First-principles data

| Formula | Space group | Case | Method | Computed band gap [eV] |
|---|---|---|---|---|
| MnCoS2 | P-4m2 | - | rev-vdW-DF2 | 0.00 |
| Sr2IrAuIn4 | Pm | - | HSE06 hybrid DFT | 0.00 |
| ordered PbS0.2Te0.8 | C2/m | - | HSE06 hybrid DFT | 1.07 |
| Sr2Ni3 | - | slab cut parallel to the (100) plane, about 8 Å thick, with calcium in place of the outermost strontium | HISS | 0.00 |
| Ti2CoZn | P4/mmm | (110)-oriented surface, 4.2 Å thick film | HISS | 0.00 |
| InAlPSb | Cm | - | HSE06@PBE | 0.95 |
| Ti8Al2C3NO2 | Cm | - | HSEsol | 0.00 |
| Co2PdNi2 | I4/mmm | (101) surface, 10.0 Å film | PBEsol+DMFT | 0.00 |